Computed values

Q: What does r2SCAN+rVV10 give for an interfacial Ge dangling bond (Si₂Ge back-bonds) at SiO₂ on unstrained Si₀.₇₅Ge₀.₂₅(001) (0.9 Å into the Si0.75Ge0.25 from interface 1, total charge 0, reaction: Ge• + HCl → Ge-Cl + H) (remark: one path at one site in one model; the released atom ends up bonded, not free; an end point may not be fully relaxed; the path dips below its start; not checked against measurements)?
A: The energy of the reaction-path starting point relative to the neutral dangling bond and HCl at infinite separation is 0.53 eV.